First-principles data

- GaN, Mn atom occupying a Ga lattice site, charge +2, spin 1, about C3v symmetry, nucleus: Ga with 4 N at 1.94 to 1.97 Å, 6.08 Å from the atom with the most spin, mean of 6 alike: DFT-HSE06 (remark: the isotropic part lacks core polarization) ⁶⁹Ga principal hyperfine coupling constant (smallest in magnitude) 1.34 MHz, intermediate-magnitude principal value of the ⁶⁹Ga hyperfine tensor 1.36 MHz, gallium-69 hyperfine parameter along the principal axis of strongest coupling 1.55 MHz